compound & system & method & remark & activation barrier from the separately adsorbed reactants [eV] \\
\hline
the reaction Ta(N(CH3)2)2(NH2)* + H* → Ta(N(CH3)2)(NH2)* + HN(CH3)2* on N-terminated ε-TaN(10-11) & - & r2SCAN+rVV10//rev-vdW-DF2 & the same calculation in rev-vdW-DF2 missed its lab check; the saddle is only one stage's, and another may be higher; DFT didn't follow the whole path & 2.50 \\
reaction MoO$_2$Cl$_2$* + SiCl$_3$* → MoO$_2$Cl* + SiCl$_4$* on the Si-terminated Mo$_3$Si(110) surface & - & rev-vdW-DF2 & this method missed its lab check & 1.45 \\
AlBr + H → Al + HBr (all species adsorbed on Mo(321)) & - & optB88-vdW//rev-vdW-DF2 & the same calculation in rev-vdW-DF2 missed its lab check; only an estimate, as no saddle converged & 2.35 \\
reaction step from Zn(C$_2$H$_5$)* and WCl$_5$* to Zn(C$_2$H$_5$)Cl* and WCl$_4$* on the W(110) facet & - & RPBE//rev-vdW-DF2 & close to its periodic image, so may depend on the cell's size; only an estimate, as no saddle converged; a reactant or product has no intact minimum & 1.11 \\
c-[CCH$_2$CH$_2$CHCCHCH$_2$CH]* + O* → c-[CCCH$_2$CH$_2$CCHCH$_2$CH]* + OH* on Ir(111) & - & RPBE//rev-vdW-DF2 & - & 1.35 \\
the reaction Rh(Me-amd)(CO)2* + H* → Rh(CO)2* + HMe-amd* on Rh(111) & HMe-amd: N,N'-dimethylacetamidine, Me-amd: N,N'-dimethylacetamidinate & r2SCAN+rVV10//rev-vdW-DF2 & the same calculation in rev-vdW-DF2 missed its lab check; DFT didn't follow the whole path; the slab's lower magnetic state isn't used & 0.99 \\
reaction Ru(C6H6)* + O* → Ru* + cyclo[CH(O)CHCHCHCHCH]* on Ru(10-15) & - & r2SCAN+rVV10//rev-vdW-DF2 & the same calculation in rev-vdW-DF2 missed its lab check; the saddle is only one stage's, and another may be higher; DFT didn't follow the whole path & 2.41 \\
Langmuir–Hinshelwood step Ir(CH$_2$CHCH$_2$)* + H* → Ir* + CH$_3$CHCH$_2$* over Si-terminated IrSi(011) (b < a < c cell) & - & RPBE//rev-vdW-DF2 & the saddle is only one stage's, and another may be higher; the barrier may be far too high, as the path may not begin at the reactant's lowest pose; DFT didn't follow the whole path & 1.66 \\
the reaction SiH4* + Cl* → SiH3* + HCl* on Cu(111) & - & rev-vdW-DF2 & this method missed its lab check & 0.87 \\
reaction Al(CH$_3$)$_2$Cl* + TaBr$_5$* → Al(CH$_3$)$_2$BrCl* + TaBr$_4$* on the Al-terminated Al$_3$Ta(110) surface & - & r2SCAN+rVV10//rev-vdW-DF2 & the same calculation in rev-vdW-DF2 missed its lab check; further bonds break past the saddle & 0.96 \\
reaction TiBr$_2$* + H* → TiBr* + HBr* on the N/Ti-terminated TiN(100) surface & - & r2SCAN+rVV10//rev-vdW-DF2 & the same calculation in rev-vdW-DF2 missed its lab check; freeing the products takes more than this barrier; probably too high; only an estimate, as no saddle converged; a reactant or product has no intact minimum & 2.92 \\
Mo(NH$_2$)F$_6$* + H* → Mo(NH$_2$)F$_5$* + HF* on the Mo/N-terminated β-Mo$_2$N(001) surface & - & RPBE//rev-vdW-DF2 & only an estimate, as no saddle converged & 1.93 \\